Compound & Symmetry & Theory & Calculated E$_g$ [eV] \\
\hline
OsSbAs & Pmn2$_1$ & r²SCAN+rVV10 & 0.7 \\
AlMg$_3$CuTe$_5$ & P1 & HSE06 hybrid DFT & 2.7 \\
VKN$_2$ & C2/c & r2SCAN meta-GGA & 1.4 \\
Bi$_2$SiO$_5$ & Cmc2$_1$ & DD-r²SCANH with spin-orbit coupling & 4.5 \\
CaGe$_{38}$TcTe$_8$Se$_{32}$ & P1 & HSE06 hybrid DFT & 1.2 \\
Na3ScV2O8 & Pnnm & GW (G0W0 from r²SCAN) & 5.8 \\
GaRbSe$_3$ & R$\bar{3}$ & HSE06 hybrid DFT & 2.6 \\
Mg$_2$K$_2$Te$_3$ & Cmme & HSE06 hybrid DFT & 2.9 \\
Sc$_4$Sb$_2$O & I4/mmm & r2SCAN meta-GGA & 0.0 \\
OsZrTe & F$\bar{4}$3m & HSE06 hybrid DFT & 0.8 \\
Al$_2$Li$_2$SeS$_3$ & C2 & r2SCAN meta-GGA & 3.8 \\
SiC$_3$ & I$\bar{4}$2d & r²SCAN+rVV10 & 1.6 \\